According to DFT-r2SCAN, cesium sodium hafnium fluoride (CsNaHfF6) (P-31c, No. 163) has an electron effective mass m* of 0.59 m_e.

At the DFT-r2SCAN level, the La-Ir-Au compound La6IrAu2 (P2_1/c, No. 14) shows a saturation magnetic polarisation Js of 0.018 T and a spin polarization of the density of states at the Fermi level of -3 %.

According to r2SCAN+rVV10, C5H4Br2S4 (P2_1/c, No. 14) has a calculated lowest direct bandgap of 2.45 eV.

At the r2SCAN shifted to the HSE06 gap level, yttrium niobium rhodium antimonide (YNbRh2Sb2) (Pmn2_1, No. 31) shows a zero-frequency electronic refractive index of 3.99, an electronic dielectric constant of 15.9, an index of refraction at 589 nm of 5.64, a zero-frequency electronic birefringence Δn(0) of 0.027, a Δn(589 nm) of 0.179 and an energy at which direct absorption first reaches 1 per micrometre of 1.76 eV.

According to r2SCAN+rVV10, Ba3Au2Bi4 (C2/m) has a free-carrier plasma energy without interband screening of 2.28 eV, a smallest principal Drude plasma energy ħω_p of 0.98 eV, a lowest plasmon frequency of 10.29 eV, a solar absorptance αs (opaque) of 54 %, a T_lum (film thickness 10 nm) of 27 % and a spectral extent of optical hyperbolicity of 0.00 eV.

At the DFT-r2SCAN level, the V-Mo compound VMo (Cmmm, No. 65) shows an average Bader volume per V atom of 11.6 Å³ and an average Bader volume per Mo atom of 17.2 Å³.

At the DFT-r2SCAN level, the Ru-Ga-Sn compound Ru4Ga3Sn (P4/mmm, No. 123) shows a reflectance dip wavelength of 700 nm and a dip reflectance of 25 %.

At the r2SCAN+U level, Sr4Fe3MoO12 (P4/mmm) shows a bandgap pressure coefficient αP of -7.6 meV/GPa, a calculated derivative of the band gap with respect to ln V of 1.25 eV, a relative change in magnetic moment per unit volumetric strain, (dM/M)/(dV/V) of 0.10 and a modulus of hydrostatic compression of 164 GPa.